Calculated properties

formula	space group	method	remark	ω_max(Γ) [cm^-1]
TaMnCoAl	F-43m	GAM	without LO-TO splitting	350
RbCaClBr2	Cmcm	PBEsol	without LO-TO splitting	234
NiPt2Cu3	Pmmm	r2SCAN	without LO-TO splitting	238
CoCu4Al2	R-3m	EAM (force field)	doubtful: it relaxed to a cell whose proportions differ from the given one's by over 8%; without LO-TO splitting	288
LiBi4Ta3O14	C2/c	PBEsol	without LO-TO splitting	857
Pd6NiSn	P4/mmm	PET-OMat-S (machine-learned potential)	without LO-TO splitting	206
LaFeCuAl5	Imm2	HSE06	without LO-TO splitting	447
CoNiCu3Al5	Cm	PET-OMat-S (machine-learned potential)	without LO-TO splitting	386
Ag2Cu4Pd3Sn3	P3m1	PET-OMat-S (machine-learned potential)	without LO-TO splitting	175
MnFe6Co	P4/mmm	SevenNet-l3i5 (machine-learned potential)	without LO-TO splitting	268
Co2Pd5Ni5	C2/m	SevenNet-0 (machine-learned potential)	without LO-TO splitting	243
Be4FePb	F-43m	BEEF-vdW	without LO-TO splitting	648